low-density a-SiO2, reaction Si-O + NH3 → Si-NH2 + H-O of one molecule with one Si-O bond, one site chosen for a low-lying TS, d(Si–O) = 1.63 Å, ∠Si–O–Si = 125°, 4 O on the attacked Si, 2 Si on the leaving O / PBE0-D3(BJ) on r2SCAN+rVV10 geometries (remark: barely checked against measurements; the glass is a bond-switching model; probably about 0.2 eV too low, to judge by coupled cluster on molecules) / TS energy (relative to the isolated molecule and bare glass): 0.66 eV / reaction barrier measured from the molecule's most stable state beside the bond: 1.51 eV
Si3N4 (amorphous, surface NH2: 4.3 nm⁻², surface NH: 4.3 nm⁻²), etch step (*N)3Si(NH2) + HCl(g) → (*N)3SiCl + NH3(g) (HCl replacing NH2), reaction site: Si, initial bonds to N: 1.73, 1.73, 1.79 and 1.79 Å, bond broken: 1.73 Å, cell area: 1.16 nm² / rev-vdW-DF2//r2SCAN+rVV10 (remark: r2SCAN+rVV10 missed its lab check on barriers; a higher saddle may lie on the way; its edge-sharing tetrahedra may be unusually reactive; one patch of a glass that a learned potential made; one site of one small amorphous model; the saddle covers only a later part of the step; the surface is metastable, as it has a lower form) / TS energy relative to isolated reactants: -0.17 eV
SiCO glass without hydrogen (carbon content 9 at.%, represented by Si42C10O64), reaction Si-O + CH3OH → Si-OCH3 + H-O of one molecule with one Si-O bond, for one reaction site picked to give a low-energy product, where O joining 2 Si at 125° is displaced from Si bonded to 3 O and 1 C, breaking a 1.68 Å bond / r2SCAN+rVV10 (remark: barely checked against measurements; the glass is a bond-switching model; probably about 0.2 eV too low, to judge by coupled cluster on molecules) / TS energy (relative to the isolated molecule and bare glass): -0.39 eV / reaction barrier measured from the molecule's most stable state beside the bond: 0.26 eV
OSG network (SiCOH) of composition Si22C22O33H66 with as many CH3 groups as silicon atoms, reaction Si-CH3 + CH3OH → Si-OCH3 + CH4 of one molecule with one Si-CH3 bond, single typical site: bond length 1.84 Å, Si under attack with 3 O and 1 C neighbors, departing C with 3 H and 1 Si neighbors and angles to the bond of 110°, 111° and 112° / r2SCAN+rVV10 (remark: barely checked against measurements; the glass is a bond-switching model; probably about 0.2 eV too low, to judge by coupled cluster on molecules) / TS energy (relative to the isolated molecule and bare glass): 1.78 eV / reaction barrier measured from the molecule's most stable state beside the bond: 1.85 eV
glassy GeSe2, reaction Ge-Se + HCl → Ge-Cl + H-Se of one molecule with one Ge-Se bond, arithmetic mean across 3 typical bonds / r2SCAN on r2SCAN+rVV10 geometries (remark: barely checked against measurements; a learned potential made the glass; probably about 0.2 eV too low, to judge by coupled cluster on molecules) / TS energy (relative to the isolated molecule and bare glass): 1.28 eV / reaction barrier measured from the molecule's most stable state beside the bond: 0.91 eV
hydrogenated amorphous silicon carbide (SiC:H) with 42% H (modelled as Si40C44H60), reaction Si-H + H2S → Si-SH + H2 of one molecule with one Si-H bond, lowest found in a search over such bonds / r2SCAN on r2SCAN+rVV10 geometries (remark: barely checked against measurements; the glass is a bond-switching model; probably about 0.2 eV too low, to judge by coupled cluster on molecules) / TS energy (relative to the isolated molecule and bare glass): 1.82 eV
porous organosilicate glass (SiCOH) with two methyl groups to three Si (modelled as Si27C18O45H54), reaction Si-CH3 + HBr → Si-Br + CH4 of one molecule with one Si-CH3 bond, at one 1.84 Å bond picked as typical, with the attacked Si bonded to 3 O and 1 C, and the leaving C to 3 H and 1 Si at angles of 110°, 111° and 111° to the bond / PBE0-D3(BJ) on r2SCAN+rVV10 geometries (remark: barely checked against measurements; the glass is a bond-switching model; probably about 0.2 eV too low, to judge by coupled cluster on molecules) / TS energy (relative to the isolated molecule and bare glass): 1.51 eV / reaction barrier measured from the molecule's most stable state beside the bond: 1.91 eV
non-crystalline SiO2 with 1 mol of OH per 6 mol of Si (simulation cell Si36O75H6), reaction Si-O + CH3OH → Si-OCH3 + H-O of one molecule with one Si-O bond, one representative site, d(Si–O) = 1.62 Å, ∠Si–O–Si = 128°, attacked Si bound to 4 O, leaving O to 2 Si / rev-vdW-DF2 on r2SCAN+rVV10 geometries (remark: barely checked against measurements; the glass is a bond-switching model; probably about 0.2 eV too low, to judge by coupled cluster on molecules; the highest of 2 saddles; a higher saddle may lie on the way) / TS energy (relative to the isolated molecule and bare glass): 1.61 eV / reaction barrier measured from the molecule's most stable state beside the bond: 1.56 eV
amorphous GeS2, reaction S-S + CH3OH → S-OCH3 + H-S of one molecule with one S-S bond, at one 2.06 Å bond picked for a low transition state, with the attacked S bonded to 1 S and 1 Ge, and the leaving S to 1 S and 1 Ge at an angle of 93° to the bond / r2SCAN+rVV10 (remark: barely checked against measurements; a learned potential made the glass; other bonds change too; probably about 0.2 eV too low, to judge by coupled cluster on molecules; the highest of 2 saddles; a higher saddle may lie on the way) / TS energy (relative to the isolated molecule and bare glass): 2.11 eV / reaction barrier measured from the molecule's most stable state beside the bond: 2.34 eV
pristine bixbyite In2O3(111) surface, ligand transfer O* + SOF2 → O-SOF* + F*, which hands F to a top In atom (originally bonded to 5 O), cell area 1.78 nm² / HSE06-D3(BJ)//r2SCAN+rVV10 (remark: not checked against measurements; a higher saddle may lie on the way) / transition state energy with respect to the separated reactants: 0.01 eV / backward reaction barrier: 0.94 eV
glassy Y2Si2O7, reaction Y-O + NH3 → Y-NH2 + H-O of one molecule with one Y-O bond, arithmetic mean across 3 typical bonds / rev-vdW-DF2 on r2SCAN+rVV10 geometries (remark: barely checked against measurements; a learned potential made the glass; probably about 0.2 eV too low, to judge by coupled cluster on molecules; the search is unsure in glasses with a metal; at some sites the attacked bond doesn't fully break) / TS energy (relative to the isolated molecule and bare glass): 2.56 eV
amorphous HfSiO4, reaction Hf-O + H2S → Hf-SH + H-O of one molecule with one Hf-O bond, lowest found in a search over such bonds / r2SCAN+rVV10 (remark: barely checked against measurements; a learned potential made the glass; probably about 0.2 eV too low, to judge by coupled cluster on molecules; the search is unsure in glasses with a metal; the attacked bond doesn't fully break; a higher saddle may lie on the way) / TS energy (relative to the isolated molecule and bare glass): -0.35 eV
Si(111), with one F on each top Si atom, etch step (*Si)3Si• + PF5(g) → (*Si)3SiF + PF4(g) (the dangling bond taking F from PF5), 1.15 nm² cell / r2SCAN+rVV10 (remark: this method missed its lab check on barriers; a structure isn't fully relaxed; semilocal DFT tends to lower or remove radicals' barriers) / transition state energy with respect to the separated reactants: 0.55 eV
silicon-rich amorphous SiN:H network in which H makes up 13% of the atoms (Si52N56H16 cell), reaction Si-Si + H2 → Si-H + H-Si of one molecule with one Si-Si bond, for cleavage of one 2.6 Å bond chosen for its low TS energy, with attack on Si bound to 2 N and 2 Si, the leaving-group Si joined to 1 N and 3 Si at 109°, 112° and 126° to the cleaved bond / rev-vdW-DF2 on r2SCAN+rVV10 geometries (remark: barely checked against measurements; the glass is a bond-switching model; other bonds change too; probably about 0.2 eV too low, to judge by coupled cluster on molecules) / TS energy (relative to the isolated molecule and bare glass): 1.46 eV / reaction barrier measured from the molecule's most stable state beside the bond: 1.58 eV
amorphous As2Se3, reaction As-Se + HCl → As-Cl + H-Se of one molecule with one As-Se bond, at one 2.4 Å bond picked as typical, with the attacked As bonded to 3 Se, and the leaving Se to 1 Se and 1 As at an angle of 97° to the bond / rev-vdW-DF2 on r2SCAN+rVV10 geometries (remark: barely checked against measurements; a learned potential made the glass; other bonds change too; probably about 0.2 eV too low, to judge by coupled cluster on molecules; the highest of 2 saddles; includes a lasting rearrangement of the glass) / TS energy (relative to the isolated molecule and bare glass): 0.64 eV
amorphous CaMgSi2O6, reaction Si-O + HF → Si-F + H-O of one molecule with one Si-O bond, at one 1.65 Å bond picked as typical, with the attacked Si bonded to 4 O, and the leaving O to 2 Si at an angle of 121° to the bond / r2SCAN+rVV10 (remark: barely checked against measurements; a learned potential made the glass; other bonds change too; probably about 0.2 eV too low, to judge by coupled cluster on molecules; the search is unsure in glasses with a metal) / TS energy (relative to the isolated molecule and bare glass): 0.99 eV
amorphous SiOCN with 11% H (modelled as Si40O40N18C10H14), reaction Si-C + H2S → Si-SH + H-C of one molecule with one Si-C bond, at one 1.86 Å bond picked as typical, with the attacked Si bonded to 2 O, 1 N and 1 C, and the leaving C to 2 H and 2 Si at angles of 109°, 110° and 112° to the bond / rev-vdW-DF2 on r2SCAN+rVV10 geometries (remark: barely checked against measurements; the glass is a bond-switching model; probably about 0.2 eV too low, to judge by coupled cluster on molecules) / TS energy (relative to the isolated molecule and bare glass): 2.60 eV / reaction barrier measured from the molecule's most stable state beside the bond: 3.24 eV
glassy GeO2, reaction Ge-O + HCl → Ge-Cl + H-O of one molecule with one Ge-O bond, one representative site, d(Ge–O) = 1.74 Å, ∠Ge–O–Ge = 126°, attacked Ge bound to 4 O, leaving O to 2 Ge / rev-vdW-DF2 on r2SCAN+rVV10 geometries (remark: barely checked against measurements; a learned potential made the glass; probably about 0.2 eV too low, to judge by coupled cluster on molecules; the highest of 2 saddles; the attacked bond doesn't fully break) / TS energy (relative to the isolated molecule and bare glass): 0.70 eV / reaction barrier measured from the molecule's most stable state beside the bond: 0.76 eV
organosilicate glass (SiCOH) with CH2 as a quarter of its bridges (modelled as Si32C16O48H32), reaction Si-C + H2S → Si-SH + H-C of one molecule with one Si-C bond, at one 1.87 Å bond picked for a low transition state, with the attacked Si bonded to 2 O and 2 C, and the leaving C to 2 H and 2 Si at angles of 109°, 110° and 111° to the bond / PBE0-D3(BJ) on r2SCAN+rVV10 geometries (remark: barely checked against measurements; the glass is a bond-switching model; probably about 0.2 eV too low, to judge by coupled cluster on molecules) / TS energy (relative to the isolated molecule and bare glass): 1.84 eV / reaction barrier measured from the molecule's most stable state beside the bond: 2.46 eV
mono-Cl-terminated Ge(100)-(2×1) (one Cl bonded to each dimer atom), etch step (*Ge)GeCl3 + Br(g) → *Ge• + GeBrCl3(g) (Br• breaking the last Ge-Ge back bond; once the site has reacted with 2 Cl2), cell area 1.28 nm² / r2SCAN+rVV10 (remark: this method missed its lab check on barriers; includes the strain of a crowded layer; semilocal DFT tends to lower or remove radicals' barriers; without the halogen atom's spin-orbit coupling) / transition state energy with respect to the separated reactants: 0.14 eV
Si30B8O72 model of borosilicate glass with four B for every 15 Si, reaction B-O + H2 → B-H + H-O of one molecule with one B-O bond, lowest value found among bonds of this type / r2SCAN on r2SCAN+rVV10 geometries (remark: barely checked against measurements; the glass is a bond-switching model; probably about 0.2 eV too low, to judge by coupled cluster on molecules) / TS energy (relative to the isolated molecule and bare glass): 1.87 eV
H12Si108 model of a-Si:H with 10% H, reaction Si-H + H2S → Si-SH + H2 of one molecule with one Si-H bond, d(Si–H) = 1.49 Å, site selected for a low-lying TS, Si attacked (1 H + 3 Si), H leaving (bonded to 1 Si) / r2SCAN+rVV10 (remark: barely checked against measurements; a learned potential made the glass; other bonds change too; some cells of the glass have a lower form; probably about 0.2 eV too low, to judge by coupled cluster on molecules) / TS energy (relative to the isolated molecule and bare glass): 1.24 eV
bare NiO(100), ligand transfer O* + SOCl2 → O-SOCl* + Cl*, which hands Cl to a top Ni atom (originally bonded to 5 O), 1.38 nm² cell / rev-vdW-DF2//r2SCAN+rVV10 (remark: not checked against measurements; a higher saddle may lie on the way; the saddle covers only a later part of the step; the saddle may be that of another motion) / transition state energy with respect to the separated reactants: -1.34 eV
clean InN(0001)-2×2 with In adatoms, reaction N2H4(g) → N2H3* + H* (dissociative adsorption; N2H3 goes to the In rest atom and H to the In adatom) at an adatom and the nearest rest atom (bare In and bare In), 1.30 nm² cell / HSE06-D3(BJ)//r2SCAN+rVV10 (remark: r2SCAN+rVV10 missed its lab check on barriers; its electronic state is in doubt) / ETS relative to separated reactants: -0.20 eV / backward reaction barrier: 0.95 eV